Calculated properties

Q: What does DFT-LDA give for charge-compensated Al-doped tetragonal Hf0.5Zr0.5O2 (P42/nmc) with Al on 6.25% of cation sites and vacancies on 1.56% of O sites (clamped to the polar phase's (001) plane at -3% biaxial strain, in its own lowest orientation, one quasi-random Hf15Zr15Al2O63 cell) (remark: the same calculation in r2SCAN+rVV10 missed its lab check; the tetragonal cell is distorted, and is tetragonal only on average)?
A: The energy referenced to the polar Pca21 film is -28.3 meV per formula unit.

Q: What does r²SCAN+rVV10 give for Ge-doped polar orthorhombic Hf0.5Zr0.5O2 (Pca2₁) with Ge on 6.25% of cation sites (clamped to the polar phase's (001) plane at +1% biaxial strain, in its own lowest orientation, one quasi-random Hf15Zr15Ge2O64 cell) (remark: not checked against measurements)?
A: The energy referenced to the polar Pca21 film is -4.9 meV per formula unit.

Task: estimate the HSE06 on r²SCAN+rVV10 geometries result for Hf0.5Zr0.5O2 with the monoclinic P21/c structure, Mg acceptors on 3.12% of the cation sublattice, O-site vacancies (1.56%) providing charge compensation (clamped to the polar phase's (001) plane at -3% biaxial strain, in its own lowest orientation, one quasi-random Zr16Hf15MgO63 cell) (remark: not checked against measurements).
Answer: energy referenced to the polar Pca21 film -49.0 meV per formula unit

Q: What does DFT (PBEsol) give for HfO2 with the monoclinic P21/c structure, Mg acceptors on 3.12% of the cation sublattice, O-site vacancies (1.56%) providing charge compensation (clamped to the polar phase's (111) plane at -3% biaxial strain, in its own lowest orientation, one quasi-random Hf31MgO63 cell) (remark: not checked against measurements; the monoclinic phase is strongly distorted)?
A: The energy referenced to the polar Pca21 film is -20.2 meV per formula unit.